Computed values

| Compound | Space group | System | Method | Remark | Result |
|---|---|---|---|---|---|
| the reaction HCHO* → HCO* + H* on Ir(111) precovered with 1.9 (EtCp) per nm² | - | 1.61 nm² cell | r2SCAN+rVV10//rev-vdW-DF2 | the same calculation in rev-vdW-DF2 missed its lab check on clean surfaces' barriers; the saddle is mainly another motion than the bond's breaking; the clean surface's cell may differ in width; the clean surface's value is doubtful | change in apparent activation energy relative to the clean surface, both measured from the gas phase -0.01 eV |
| unsupported (011) nanosheet comprising 8 cationic layers of orthorhombic Pca21-ZrO2 | - | bulk polarization along c, pristine surfaces | r2SCAN+rVV10 | not checked against measurements; it may have no barrier to the lower form; only metastable | average bond distance in metal layer 7 counting from the positively polarised surface 2.130 Å; average bond distance in metal layer 8 counting from the positively polarised surface 2.090 Å |
| threefold-coordinated Ga atom with one dangling bond and three As neighbours, near the interface between Al2O3 and In0.5Ga0.5As(110) | - | 1.2 Å into the In0.5Ga0.5As from interface 1, the upper (110) face of In0.5Ga0.5As against Al2O3, total charge +1, reaction: Ga-H + H in a bond of the channel → bare Ga + H2 | DFT-r2SCAN | one path at one site in one model; the bonds that change differ from those named; the reactants have a lower arrangement; only H's modes are counted; not checked against measurements | ZPE correction to the forward barrier (H) -0.069 eV; zero-point vibrational energy (ZPVE) correction to the forward barrier height, deuterium case -0.049 eV; change in reverse barrier height due to zero-point energy, H case -0.067 eV; ΔE_ZPE,rev (D) -0.047 eV; zero-point energy correction to the reaction energy, with hydrogen -0.002 eV; ZPE correction to the reaction energy (D) -0.002 eV |
| bixbyite In2O3 | Ia-3 | Re on In's site, on the In site with 6 O neighbours at a mean 2.19 Å, net spin 1 μB at charge +3 and 2 μB at charge +2 | HISS | such values missed their lab check | lattice relaxation energy in charge state +3, starting from the relaxed structure of charge state +2 1.11 eV; dimensionless Huang–Rhys coupling constant S for the defect relaxing in charge state +3 from its charge +2 geometry 25; effective mode energy in charge state +3, one-dimensional +3/+2 configuration coordinate 40 meV; lattice relaxation energy in charge state +2, starting from the relaxed structure of charge state +3 1.16 eV; dimensionless Huang–Rhys coupling constant S for the defect relaxing in charge state +2 from its charge +3 geometry 28; effective mode energy in charge state +2, one-dimensional +3/+2 configuration coordinate 38 meV |